RbNaH4N2 (space group Pm), at 3 GPa; LDA; calculated bandgap energy 1.7 eV
lacunar spinel GaMo4Se8, +1.6% biaxial strain in (001), no Poisson relaxation; PBE; calculated bandgap energy 0.0 eV
SnNbBa2O6 (space group #123); PBE; calculated bandgap energy 0.0 eV
RuZrSr2O6 (space group #12); MS2; calculated bandgap energy 0.0 eV
SnZrHfBa3O9 (space group #38); PBEsol; calculated bandgap energy 3.4 eV
Ca3AsCl3 (space group #221); WC; calculated bandgap energy 1.7 eV
rock-salt ScN (space group #225), under biaxial strain of +2% in the (001) plane; WC; calculated bandgap energy 0.0 eV; vs expt.: unstrained ScN (Fm-3m): band gap 0.9 eV
Hf2NbSr3O9 (space group #123); LAK; calculated bandgap energy 0.0 eV
ordered Si0.5Sn0.5 (space group #216); WC; calculated bandgap energy 0.4 eV
MoZr3C4 (space group #12); PBEsol; calculated bandgap energy 0.0 eV
In2EuSi2 (space group #99), under uniaxial strain of +2.4% in the [001] direction, other dimensions fixed; PBEsol; calculated bandgap energy 0.0 eV
ordered SrMnSi0.5Ge0.5 (space group #25); PBE; calculated bandgap energy 0.0 eV